DFT results

[RPBE//r²SCAN+rVV10] hydroxylated α-Al2O3(0001) surface with 15.3 nm⁻² of bridging OH, reaction O-H* + GeMe4 → O-GeMe3* + CH4 (first ligand exchange), 1.37 nm² surface cell (remark: r2SCAN+rVV10 missed its lab check on barriers): activation barrier (from the adsorbed state) = 3.21 eV, transition-state energy (relative to the separated reactants) = 3.48 eV, reverse barrier (from the adsorbed products) = 1.82 eV, overall barrier (largest rise from any state to a later one, desorption included) = 3.48 eV
[r²SCAN+rVV10] single C adatom on bare CoSi2(111), ending in a Si-Co-Si trilayer (remark: this method missed its lab check on barriers): hopping diffusion barrier in the easiest direction = 0.632 eV
[RPBE//rev-vdW-DF2] PH on the Mo/Si-terminated (110) surface of tetragonal MoSi2 (remark: the same calculation in rev-vdW-DF2 missed its lab check): formation energy (against PH3(g) and H2(g)) = -0.78 eV
[r²SCAN+rVV10] hydrogenated amorphous silicon carbide (SiC:H) with 42% H (modelled as Si40C44H60), reaction Si-C + HBr → Si-Br + H-C of one molecule with one Si-C bond, at one 1.88 Å bond picked as typical, with the attacked Si bonded to 3 C and 1 Si, and the leaving C to 2 H and 2 Si at angles of 101°, 113° and 116° to the bond (remark: the glass is a bond-switching model; other bonds change too; a higher saddle may lie on the way): zero-point correction to the transition-state energy (relative to the free gas and the empty glass) = -0.02 eV
[transition-state theory with Eckart tunneling on r²SCAN-D4//ωB97X-D3(BJ)] reaction RuOF4 + CH3CH(CH3)OH → RuO(CH3CH(CH3)O)F3 + HF in the gas phase (remark: the same calculation in ωB97M-V missed its lab check on rates; overstated, as the saddle lies below the reactants): log10 of the rate constant in cm³ molecule⁻¹ s⁻¹ (100 °C, high-pressure limit) = -11.1, log10 of the rate constant in cm³ molecule⁻¹ s⁻¹ (200 °C, high-pressure limit) = -12.0, log10 of the rate constant in cm³ molecule⁻¹ s⁻¹ (300 °C, high-pressure limit) = -12.5, log10 of the rate constant in cm³ molecule⁻¹ s⁻¹ (400 °C, high-pressure limit) = -12.9
[HSE06] rutile TiO2, Ru_{Ti}, charge +3, spin 1/2, about Cs symmetry, nucleus: O with 3 Ti at 1.88 to 1.99 Å, 5.45 Å from the atom with the most spin, mean of 4 alike: isotropic ¹⁷O hyperfine coupling a = -1.57 MHz, axial ¹⁷O hyperfine coupling b (A∥ = a + 2b) = -0.18 MHz, quadrupole coupling eQVzz/h of ¹⁷O = 1.74 MHz, field-gradient asymmetry η = 0.71, net spin on the atom (in its Voronoi cell) = 0.001 electrons
[r²SCAN with semicore states] amorphous In-Ga oxide (In:Ga = 1:2), O atom (bonded to 1 In and 2 Ga at 1.79 to 2.08 Å), defect-free, quenched sample 7 (remark: such values missed their lab check; a learned potential made the glass): quadrupole coupling C_Q of ¹⁷O = 5.43 MHz
[r²SCAN ΔSCF on r²SCAN+rVV10 geometries] Rh(111) (clean surface), C atom (bonded to N and 3 C) of intact adsorbed tBuNH2, adsorbed at an areal density of 1.01/nm² (remark: not checked against measurements): initial-state part of the C 1s shift (relative to C bonded to N and 3 C in gaseous tBuNH2, after adding the adsorbate-free surface's work function) = 1.97 eV